DFT results

Compound & System & Theory & Remark & Standard Gibbs energy change at 25 °C [kJ/mol] \\
\hline
aqueous conversion of [Y(C2H3O2)(OH)(H2O)5]⁺ (distorted dodecahedral, singlet, ligand bound by 2 carboxyl O) to [Y(C2H3O2)(OH)(H2O)6]⁺ (square antiprismatic, singlet, ligand bound by 1 carboxyl O) & balanced by liquid water; ligand, in any protonation state: acetate & LC-ωPBE-D3(BJ)/SMD//B3LYP-D4 with no outer waters & not checked against measurements & 16.3 \\
the aqueous conversion of [Ce(C3H6NO2)(H2O)7]²⁺ (capped square antiprismatic, doublet, ligand bound by 1 amine N and 1 carboxyl O) to [Ce(C3H6NO2)(H2O)8]²⁺ (tricapped trigonal prismatic, doublet, ligand bound by 1 carboxyl O) & balanced by liquid water; ligand, in any protonation state: L-alaninate & LC-ωPBE-D3(BJ)/SMD//B3LYP-D4 with no outer waters & not checked against measurements & 25.8 \\
the aqueous conversion of [TaOF2(OH)2(H2O)]⁻ (distorted octahedral, singlet) to [TaF2(OH)4]⁻ (octahedral, singlet) & balanced by liquid water & PBE0-D3(BJ)/SMD//B3LYP-D4 with no outer waters & not checked against measurements & 1.8 \\
aqueous conversion of [La(C3H2O4)2(H2O)7]⁻ (tricapped trigonal prismatic, singlet, ligand bound by 2 carboxyl O) to [La(C3H2O4)2(H2O)4]⁻ (dodecahedral, singlet, ligand bound by 4 carboxyl O) & balanced by liquid water; ligand, in any protonation state: malonate & r2SCAN-D4/SMD//B3LYP-D4 with no outer waters & not checked against measurements & -0.8 \\
aqueous conversion of [Ce(C5HF6O2)(H2O)6]²⁺ (square antiprismatic, doublet, ligand bound by 2 carbonyl O) to [Ce(C5HF6O2)(H2O)7]²⁺ (capped square antiprismatic, doublet, ligand bound by 2 carbonyl O) & balanced by liquid water; ligand, in any protonation state: hexafluoroacetylacetonate & r2SCAN-D4/SMD//B3LYP-D4 with no outer waters & not checked against measurements; Ce's f orbital was held fixed, which can move it by several kJ/mol & 0.3 \\
the aqueous conversion of [Ru(C2H5O7P2)(OH)(H2O)2] (octahedral, triplet, ligand bound by 1 alcohol O and 2 phosphoryl O, protonated at phosphoryl O ×2) to [Ru(C2H6O7P2)(OH)2(H2O)2] (octahedral, triplet, ligand bound by 2 phosphoryl O, protonated at alcohol O and phosphoryl O ×2) & balanced by liquid water; ligand, in any protonation state: 1-hydroxyethane-1,1-diphosphonate & PBE0-D3(BJ)/SMD//B3LYP-D4 with no outer waters & not checked against measurements & 13.3 \\
aqueous conversion of [Ce(C6H8N3O2)(H2O)7]²⁺ (tricapped trigonal prismatic, doublet, ligand bound by 1 amine N and 1 carboxyl O, protonated at ring N) to [Ce(C6H8N3O2)(H2O)5]²⁺ (square antiprismatic, doublet, ligand bound by 1 amine N, 1 carboxyl O and 1 ring N, protonated at ring N) & balanced by liquid water; ligand, in any protonation state: L-histidinate & LC-ωPBE-D3(BJ)/SMD//B3LYP-D4 with no outer waters & not checked against measurements & -20.5 \\
aqueous conversion of [Y(H2PO4)2(H2O)6]⁺ (square antiprismatic, singlet, ligand bound by 2 phosphoryl O, protonated at phosphoryl O ×4) to [Y(H2PO4)2(H2O)5]⁺ (dodecahedral, singlet, ligand bound by 2 phosphoryl O and 1 phosphoryl OH, protonated at coordinated phosphoryl O and phosphoryl O ×3) & balanced by liquid water; ligand, in any protonation state: phosphate & PBE0-D3(BJ)/SMD//B3LYP-D4 with no outer waters & not checked against measurements & 13.4 \\